Simulation summary

According to DFT-HSE06, Pt2 Si2 Th1 (Fmmm, No. 69) has a volume per atom of 17.8 Å3/atom.
At the DFT-PBEsol level, PbTe3 (P4/mmm) shows a volume per atom of 32.3 Å3/atom.
According to DFT-r2SCAN, Ag2 K1 O4 V1 (I4̄2m, No. 121) has a volume per atom of 15.2 Å3/atom.
According to SOGGA, Hf1 N4 Nb1 V1 Zr1 (P1, No. 1) has a volume per atom of 10.6 Å3/atom.
According to SevenNet-0 (machine-learned potential), Al5 Co1 Pd4 (P4/mmm, No. 123) has a volume per atom of 14.0 Å3/atom.
At the PET-OMAD-S (machine-learned potential) level, Al2 As1 In3 P4 (Cm, No. 8) shows a volume per atom of 23.8 Å3/atom.
At the PET-MAD-S 1.6 (machine-learned potential) level, ordered Al₀.₇₅In₀.₂₅N (Amm2, No. 38) shows a volume per atom of 12.1 Å3/atom.
At the DFT-HSE06 level, ordered Cd₀.₇₅Hg₀.₂₅Se (Amm2, No. 38) shows a volume per atom of 29.1 Å3/atom.
At the DFT-r2SCAN level, BaZnCdGa2 (C2) shows a volume per atom of 23.5 Å3/atom.
At the vdW-DF3-opt1 level, Si4CGe3 (Cm) shows a volume per atom of 18.3 Å3/atom.
According to DFT-PBEsol, Ag1 Bi2 Pt1 (P3̄m1, No. 164) has a volume per atom of 23.8 Å3/atom.
According to PET-MAD-S 1.6+D3(BJ) (machine-learned potential), Cd2 F8 Si1 (C2/m, No. 12) has a volume per atom of 12.4 Å3/atom.
At the DFT-r2SCAN level, Pd1 Ta1 V4 (Cmmm, No. 65) shows a volume per atom of 14.4 Å3/atom.
At the r²SCAN+D3(BJ)-ATM level, La1 Na2 S1 Sb1 Te3 (Pm, No. 6) shows a volume per atom of 30.8 Å3/atom.
At the DFT-PBEsol level, LaCo2Ga5 (Immm) shows a volume per atom of 16.4 Å3/atom.
According to SevenNet-0+D3(BJ) (machine-learned potential), ordered InSe₀.₂₅S₀.₇₅ (P1, No. 1) (remark: doubtful: it relaxed to a cell whose proportions differ from the given one's by over 8%) has a volume per atom of 24.1 Å3/atom.